Computed values

Task: estimate the PBE+D3(BJ) result for B$_2$NP (Cm) (+2.4% uniaxial deformation along [001]).
Answer: longest N–neighbour distance in the first coordination sphere 1.555 Å and strain averaged over the two transverse directions -0.577 %

Task: estimate the MACE-MPA-0 (machine-learned potential) result for TlGaSeTe (P4$_2$/mcm).
Answer: formation energy per atom -0.48 eV per atom

Q: What does MACE-MPA-0 (machine-learned potential) give for YGa$_2$ (P6/mmm)?
A: The softest optical mode frequency at q = 0 (negative if unstable) is 39.08 cm^-1.

Q: What does GGA-PBE give for Cd2Zn2S3Te (P3m1)?
A: The softest optical mode frequency at q = 0 (negative if unstable) is 24.85 cm^-1.

Q: What does DFT-LDA give for ZnTiPt$_2$ (Fm-3m)?
A: The computed E$_{gap}$ is 0.00 eV.

Task: estimate the GW (G₀W₀@PBEsol) result for B$_5$AlN$_6$ (R3).
Answer: computed direct gap E$_g$,dir 7.219 eV

Q: What does SevenNet-0 (machine-learned potential) give for a sheet of CdI2 (+2% biaxial strain in its plane)?
A: The strain energy per atom is 3.754 meV atom⁻¹ and the average in-plane stress (tensile positive) is 0.530 N/m.

Task: estimate the r²SCAN result for 8H-SiC (-3% uniaxial deformation along [0001]).
Answer: average electron effective mass 0.38 mₑ
When unstrained SiC (phase not stated) is measured, the electron mass is 0.6 m_e (mean value).